Calculated properties

According to r2SCAN+rVV10, Sr$_{4}$CsN$_{8}$ in #69 has a formation energy of -0.62 eV per atom. According to r2SCAN, CsCa3O in P4mm has a formation energy of -1.19 eV per atom. According to HSE06, AgCaSrIO$_{6}$ in #4 has a formation energy of -1.49 eV per atom. At the r2SCAN+rVV10 level, AgYSe in #62 shows a formation energy of -1.13 eV per atom. At the r2SCAN level, InRhNiSc in #216 shows a formation energy of -0.64 eV per atom. At the r2SCAN level, La$_{2}$BaTl$_{2}$O$_{7}$ in #136 shows a formation energy of -2.34 eV per atom. According to r2SCAN, LiRbCsPO$_{4}$ in #62 has a formation energy of -2.44 eV per atom. According to r2SCAN, Sc$_{5}$CdN$_{5}$ in #123 has a formation energy of -1.86 eV per atom. At the r2SCAN level, Pt$_{15}$Co$_{45}$N$_{8}$ in #164 shows a formation energy of -0.02 eV per atom. According to r2SCAN+rVV10, FeSb$_{8}$B$_{7}$F$_{64}$ in #6 has a formation energy of -2.61 eV per atom. At the HSE06 level, MoZnSi$_{2}$N$_{4}$Cl$_{2}$ in #7 shows a formation energy of -1.09 eV per atom. According to r2SCANh, PbBaS$_{4}$ in #79 has a formation energy of -1.04 eV per atom. According to HSE06, CdNa$_{2}$SiS$_{4}$ in #121 has a formation energy of -0.99 eV per atom. At the r2SCAN level, Ga$_{22}$ZnZrAs$_{24}$ in #119 shows a formation energy of -0.44 eV per atom. At the r2SCAN+U level, K2V(PO4)2 in P-3 shows a formation energy of -2.54 eV per atom. At the r2SCAN level, TaUC$_{2}$ in #166 shows a formation energy of -0.60 eV per atom. At the r2SCAN level, Rb2Sc6Se9 in P-31m shows a formation energy of -1.90 eV per atom. According to PBEsol, orthorhombic RhLaO$_{3}$ has a formation energy of -2.20 eV per atom. At the r2SCAN level, Ba4Sc3TcO12 in P4/mmm shows a formation energy of -3.08 eV per atom. At the r2SCAN+U level, Mg$_{16}$Cu$_{3}$O$_{19}$ in #1 shows a formation energy of -2.67 eV per atom. According to r2SCAN+rVV10, Th$_{2}$LaBa$_{2}$Sb$_{3}$S$_{2}$ in #139 has a formation energy of -1.69 eV per atom. At the r2SCAN+rVV10 level, Lu$_{2}$SrSe$_{4}$ in #62 shows a formation energy of -2.21 eV per atom. At the r2SCAN+rVV10 level, In$_{3}$Te$_{4}$Se in #166 shows a formation energy of -0.33 eV per atom. At the r2SCAN level, Nd$_{5}$LiS$_{8}$ in #82 shows a formation energy of -2.29 eV per atom.